Formula  Symmetry  Case  Functional  Remark  Result
surface-hydroxylated m-HfO2(-111) (2.3 OH_t and 2.3 OH_br per nm²)  -  C atom (bonded to 3 H and Ga; C-Ga 1.97 Å) of intact adsorbed GaMe3, coverage 0.76 × 10¹⁴ cm⁻²  HSE06 ΔSCF on r2SCAN+rVV10 geometries  not checked against measurements  core-level C 1s binding-energy shift (relative to C bonded to 3 H and Ga in gaseous GaMe3) -1.25 eV
amorphous Ga2O3  -  Ga atom (bonded to 4 O at 1.83 to 1.87 Å) (the highest in coupling of 3 such), defect-free, quenched sample 1  r2SCAN with semicore states  such values missed their lab check; a learned potential made the glass  quadrupole coupling C_Q of ⁷¹Ga -14.3 MHz
an SnS-type monolayer of SnS  -  at +2% biaxial strain, in a form with the polar displacement turned along the zigzag axis, on the polar form's lattice  r²SCAN  not checked against measurements  energy relative to the polar form 267.51 meV per 4-atom cell
the reaction W(CH2)(CH3)* → W(CH3)* + CH2* on W(110)  -  -  RPBE//rev-vdW-DF2  this method puts whole depositions too far uphill  reaction energy (each species adsorbed separately) -0.25 eV
N2OSi2  Cmc21  O vacancy (V_O), charge +1, spin 1/2, about Cs symmetry, nucleus: O with 2 Si at 1.62 to 1.63 Å, 3.62 Å from the atom with the most spin, mean of 2 alike  PBEsol on HSE06 geometries  this charge is never the stable one  isotropic ¹⁷O hyperfine coupling a -4.20 MHz; axial ¹⁷O hyperfine coupling b (A∥ = a + 2b) -0.49 MHz; quadrupole coupling eQVzz/h of ¹⁷O -5.08 MHz; net spin on the atom (in its Voronoi cell) 0.003 electrons
cubic rocksalt (B1) AlN with 8.33% yttrium substitution on the cation sublattice  -  zero stress, one Al44Y4N48 special quasirandom structure (SQS)  r²SCAN  not checked against measurements  lattice constant a 4.137 Å
indium and niobium co-doped ZrO2, monoclinic P21/c polymorph, 6.25% and 6.25% of cation sites respectively  -  zero stress, one Zr28In2Nb2O64 special quasirandom structure (SQS)  PBEsol  not checked against measurements  shortest edge of the pseudocubic cell 5.120 Å; middle edge of the pseudocubic cell 5.205 Å; longest edge of the pseudocubic cell 5.292 Å
cleavage of the Ge–Sn bond by aqueous F⁻ in the GeH2(OH)-SnH3 cluster model of GeSn  -  adduct-free direct pathway, 1 M etchant, 3 added explicit waters  r2SCAN-D4/SMD//B3LYP-D4  this method missed its lab check  Gibbs energy of the reactant complex relative to the separated reactants (25 °C) 21.5 kJ/mol; Gibbs energy of the first transition state relative to the separated reactants (Ge-F forms and Ge-Sn breaks, 25 °C) 95.7 kJ/mol; Gibbs energy of the intermediate relative to the separated reactants (with the bond broken and a new group on the center, 25 °C) 68.2 kJ/mol; Gibbs energy of the second transition state relative to the separated reactants (Ge-O forms and H transfer, 25 °C) 111.6 kJ/mol; Gibbs energy of the product complex relative to the separated reactants (25 °C) 49.8 kJ/mol
Ir  Fm-3m  (111) equi-biaxial tensile straining with free Poisson relaxation perpendicular to the plane  r²SCAN  past the first instability in r2SCAN  lowest phonon frequency (over a small supercell's wavevectors without the translations, negative if imaginary, at 8% biaxial strain) -1.50 THz; lowest phonon frequency (over a small supercell's wavevectors without the translations, negative if imaginary, at 12% biaxial strain) -3.57 THz
surface-hydroxylated α-Al2O3(0001) with bridge-bonded OH at an areal density of 15.3 nm⁻²  -  band of the bend of OH bonded to two Al (the higher in wavenumber of 2 such; 21 modes per cell), 1.4 nm² supercell  r2SCAN+rVV10  such values missed their lab check in r2SCAN+rVV10  harmonic wavenumber of the band's lowest mode 891 cm-1; harmonic wavenumber of the band's highest mode 987 cm-1; harmonic wavenumber (as seen by a field normal to the surface) 949 cm-1; harmonic wavenumber (as seen by a field parallel to the surface) 926 cm-1
gas-phase reaction InCpMe2 → InMe2 + Cp  -  -  a collision-limit estimate on PBE0-D3(BJ)  not checked against measurements  log10 of an upper bound on the high-pressure rate constant in s⁻¹ (200 °C) -7.7; log10 of an upper bound on the high-pressure rate constant in s⁻¹ (300 °C) -2.9; log10 of an upper bound on the high-pressure rate constant in s⁻¹ (400 °C) 0.4
reaction Al(C2H5)3* → Al(C2H5)2* + C2H5* on Al/Ni-terminated NiAl(110) precovered with 6.4 Cl per nm²  -  0.94 nm² surface supercell  harmonic transition-state theory on rev-vdW-DF2  this method missed its lab check on clean surfaces' barriers; the layer rearranges into a higher form than its reference, and a lower one may exist; it may split as it lands; the search may have missed a lower arrangement of the layer; may be too fast, as any rise to the separated fragments isn't counted  log10 of the forward rate constant in s⁻¹ (200 °C) 10.1; log10 of the forward rate constant in s⁻¹ (300 °C) 10.3; log10 of the forward rate constant in s⁻¹ (400 °C) 10.5
SiBr3I adsorbed on Si-terminated tetragonal WSi2(112)  -  -  optB88-vdW//rev-vdW-DF2  the same calculation in rev-vdW-DF2 missed its lab check on binding energies; an adsorbate has partly split  harmonic free energy of adsorption at 10 Pa (200 °C) 0.04 eV; harmonic free energy of adsorption at 10 Pa (300 °C) 0.29 eV; harmonic free energy of adsorption at 10 Pa (400 °C) 0.53 eV
a-In–Ga–Zn–O with cation ratio In:Ga:Zn = 1:3:2  -  In atom (bonded to 5 O; 3.63 Å from the defect) at interstitial H (charge -1; as H on metal; nearest metals Zn at 1.6 Å, Ga at 1.8 Å, Zn at 2.8 Å, Zn at 2.9 Å and Ga at 2.9 Å)  LAK on r2SCAN geometries  such values missed their lab check, which had only other elements; a learned potential made the glass; usually not the lowest form at this charge  quadrupole coupling C_Q of ¹¹⁵In -156 MHz
Si  Fd-3m  perfect screw dislocation, Burgers vector 1/2⟨110⟩, line along ⟨110⟩, core structure: glide set, reconstructed with a double period, dipole array with cores 19 Å apart  HSE06 on r2SCAN geometries  the same calculation in r2SCAN missed its lab check; the lowest core is split in two, so its energy depends on the cell  core energy above that of the lowest structure in r2SCAN 0.086 eV/Å
Cl in place of O in a stack of (010) monoclinic HfO2 between (001) TiN electrodes  -  in m-HfO2, 10.3 Å from the outermost atomic plane of the electrode at interface 1, coordinated by 3 Hf, 9.4×10¹³ cm⁻²  HSE06  one site in one model; not checked against measurements  formation energy at the electrode's Fermi level (against Cl2 molecules and O2 molecules) 5.96 eV
amorphous InGaZnO4 (cooled at 3 K/ps)  -  O atom (bonded to 2 Ga and 1 Zn; 3.30 Å from the defect) at interstitial H (charge +1; as a hydroxyl; nearest metals Zn at 2.4 Å, Zn at 2.5 Å, In at 2.6 Å, Ga at 2.9 Å and In at 3.0 Å)  LAK on r2SCAN geometries  such values missed their lab check; a learned potential made the glass; includes a lasting rearrangement of the glass  quadrupole coupling C_Q of ¹⁷O 4.81 MHz
HBr(ads) → Br(ads) + H(ads) on Mo(110) with 6.2 Br atoms per nm² preadsorbed  -  1.12 nm² surface supercell  optB88-vdW//rev-vdW-DF2  the same calculation in rev-vdW-DF2 missed its lab check on clean surfaces' barriers; the saddle is mainly another motion than the bond's breaking; the clean surface's value is doubtful  energy of the transition state less that on the clean surface, both relative to the gas 0.02 eV
missing oxygen atom near the interface of o-Hf0.5Zr0.5O2(100) on a-SiO2  -  1.8 Å into the amorphous SiO2 from interface 1, total charge 0, reaction: Si-Si + H2 → Si-H + H-Si  HISS  one path at one site in one model; may include a change elsewhere in the stack; not checked against measurements  energy of the initial state relative to the neutral site alone and H2 in the gas 0.18 eV; energy of the transition state relative to the neutral site alone and H2 in the gas 2.68 eV
pair of neutral Al and Mo atoms in vacuum  -  energy: CM frame, scattering: classical, potential: repulsive part, state: lowest found  scalar-relativistic ωB97M-V  not checked against measurements  momentum-transfer cross section (at 100 eV) 3.72 Å²; momentum-transfer cross section (at 300 eV) 2.19 Å²; momentum-transfer cross section (at 1000 eV) 1.05 Å²; momentum-transfer cross section (at 3000 eV) 0.501 Å²
self-trapped holes (a peroxide at charge +2) in amorphous In-Ga-Zn oxide (In:Ga:Zn = 3:1:1)  -  on atoms within a few Å of an O site at the top of the valence band, originally bonded to Ga at 1.83 Å, Zn at 2.03 Å, In at 2.10 Å  r²SCAN  a learned potential made the glass; not checked against measurements, and a related check on crystals missed; a single hole may be bound too weakly; one site in one model; the holes would rather be in the valence band  transition level below conduction band (+2/+1) 1.56 eV; transition level above valence band (+2/+1) -0.37 eV
amorphous SiO_x network with stoichiometry x = 1.75 (represented by Si40O70)  -  reaction Si-O + HF → Si-F + H-O of one molecule with one Si-O bond, post-reaction structure for one scissile bond (1.63 Å, chosen for a low TS), attacked Si center bound to 4 O, leaving-group O to 2 Si at 119° to the scissile bond  r2SCAN+rVV10  the glass is a bond-switching model; the attacked bond doesn't fully break  distance from the attacked Si to the leaving O 1.82 Å; distance from the attacked Si to the molecule's F 1.70 Å; distance from the molecule's F to the transferred H 2.13 Å; distance from the leaving O to the transferred H 0.98 Å
gas-phase dissociation GaMe2(NEt2)⁻ → GaMe(NEt2)⁻ + CH3  -  -  ωB97M-V//ωB97X-D3(BJ)  not checked against measurements; the ion is at best metastable  dissociation energy at 0 K 1.74 eV
flake-C10 adsorbed on Rh(111)  -  flake-C10: two fused rings of six bare carbon atoms  rev-vdW-DF2  -  shortest bond from adsorbate C to surface Rh 1.97 Å; longest C-C bond length within the adsorbate 1.52 Å
gas-phase reaction RhCp(CO)2 → RhCp(CO) + CO  -  -  ωB97M-V//PBE0-D3(BJ)  not checked against measurements; a ground state's spin is unsure  bond dissociation enthalpy at 298 K 209.9 kJ/mol; Gibbs energy of reaction at 298 K and 1 bar 164 kJ/mol; Gibbs energy of reaction at 500 K and 1 bar 131 kJ/mol; Gibbs energy of reaction at 700 K and 1 bar 100 kJ/mol
interstitial Li in amorphous Zr2Al2O7  -  E_F = E_g/2 above the VBM  PBEsol on r2SCAN geometries  not checked against measurements; a learned potential made the glass  most stable charge state 1 e
atomic H adsorbed on Al/Rh-terminated RhAl(110)  -  -  rev-vdW-DF2  -  net Bader charge on the adsorbate -0.34 e; work function change on adsorption (one adsorbate per 1.01 nm²) 0.01 eV; highest harmonic wavenumber of the adsorbate 1059 cm-1
cleavage of the Ge–O bond by aqueous HF2⁻ in the GeH2(SiH3)-OH cluster model of SiGe  -  3 extra explicit H2O, [etchant] = 1 M, associative pathway  ωB97M-V/SMD//B3LYP-D4  this method missed its lab check; the change with temperature is unreliable  Gibbs energy barrier at 80 °C (largest rise from the reactants or any minimum reached first) 60.4 kJ/mol; log10 of the Eyring rate per bond in s⁻¹ (80 °C, 1 mol/L of etchant) 3.9
3C-CSi  F-43m  Pd incorporated on the C sublattice (Pd_C), q = +2, defect density 1×10²⁰ cm⁻³, without phonon-carrier scattering  r2SCAN + T-matrix and Boltzmann transport  this method missed its lab check on dopants that give free carriers  mean phonon-defect scattering rate from the mass change alone (2 THz) 0.94 ns⁻¹; mean phonon-defect scattering rate from the mass change alone (3 THz) 7.2 ns⁻¹; mean phonon-defect scattering rate from the mass change alone (4 THz) 48 ns⁻¹; mean phonon-defect scattering rate from the mass change alone (6 THz) 350 ns⁻¹; mean phonon-defect scattering rate from the mass change alone (8 THz) 89 ns⁻¹; mean phonon-defect scattering rate from the mass change alone (12 THz) 71 ns⁻¹
low-cristobalite SiO2(101) surface with 4.9 F per 100 Å²  -  etch step (*O)2SiF2 + CF4(g) → (*O)SiF3 + *OCF3 (CF4 breaking the Si-O back bond; once the site has reacted with 1 HF), 1.63 nm² supercell  RPBE//r2SCAN+rVV10  r2SCAN+rVV10 missed its lab check on barriers  activation barrier (from the adsorbed state) 3.63 eV; transition-state energy (relative to the separated reactants) 3.85 eV; reverse barrier 2.37 eV; overall barrier (largest rise from any state to a later one) 3.85 eV
bare TiN(100)  -  reaction [C4H9S]* + MoCl5 → Cl* + [C4H9S]MoCl4 at a full inhibitor layer of butanethiol (bound by BuSH → C4H9S* + ½ H2; 5.6 per nm²), less one molecule per cell,, 1.78 nm² cell  r2SCAN+rVV10  not checked against measurements; other bonds change too; the reference layer relaxed to a lower form  reaction energy (from the separated reactants to the separated products) -0.44 eV
pair of neutral Li and Sc atoms in vacuum  -  lowest state found, E(AB) − E(A) − E(B)  scalar-relativistic ωB97M-V  not checked against measurements  interaction energy (0.07 Å apart) 8113.4 eV; interaction energy (0.1 Å apart) 4819.7 eV; interaction energy (0.125 Å apart) 3405.3 eV; interaction energy (0.15 Å apart) 2535.3 eV; interaction energy (0.2 Å apart) 1548.0 eV; interaction energy (0.25 Å apart) 1010.3 eV